Calculated properties

Crystal	System	Method	Remark	Guest harm. vib. freq. (highest, glass fixed) [cm⁻¹]	2nd highest harmonic frequency from the guest-only partial Hessian [cm⁻¹]	3rd highest harmonic eigenfrequency of the guest with the glass immobilised [cm⁻¹]	4th highest harmonic frequency from the guest-only partial Hessian [cm⁻¹]	5th highest harmonic frequency from the guest-only partial Hessian [cm⁻¹]	6th highest harmonic frequency from the guest-only partial Hessian [cm⁻¹]
borosilicate glass (Si₃₀B₈O₇₂ model, Si:B = 15:4)	one H2O molecule, guest at the saddle point, in the migration bottleneck of one glass model, centred 2.09 Å from the nearest atom before gas insertion, tightest contact H to O 1.78 Å	r²SCAN+rVV10	the glass is a bond-switching model; what the saddle joins is unconfirmed; the barrier is only a lower bound for its path; a lower path may be missing	3660	3470	1610	850	690	500